r²SCAN + Landauer transport predicts that the hydrogen-containing Σ = 7 (321)[1̄11] symmetrical tilt boundary in face-centred cubic Ir (interstitial solute, 1.21×10¹⁴ atoms/cm²) (remark: this method missed its lab check on pure metals' clean boundaries; may not be converged) has a specific resistance added to the clean boundary's of -0.031 fΩ m², a specific resistance of 0.724 fΩ m², a mean electron reflection probability of 59.2 % and a Landauer conductance per area of 0.8174 ×10¹⁵ S/m².
r²SCAN + Landauer transport predicts that H at the Σ3 (112)[1-10] symmetric tilt grain boundary in fcc Al (interstitial, 5.12 solute atoms per nm²) (remark: this method missed its lab check on pure metals' clean boundaries; the solute changed the boundary's structure; may not be converged) has a specific resistance added to the clean boundary's of 0.097 fΩ m², a specific resistance of 0.435 fΩ m², a mean electron reflection probability of 38.1 % and a Landauer conductance per area of 0.8754 ×10¹⁵ S/m².
r²SCAN + Landauer transport predicts that C solute at the Σ19(331)[11̄0] STGB in fcc Cu (interstitial solute, 0.9×10¹⁴ atoms/cm²) (remark: this method missed its lab check on pure metals' clean boundaries; may not be converged) has a specific resistance added to the clean boundary's of 0.048 fΩ m², a specific resistance of 0.303 fΩ m², a mean electron reflection probability of 25.9 % and a Landauer conductance per area of 0.8563 ×10¹⁵ S/m².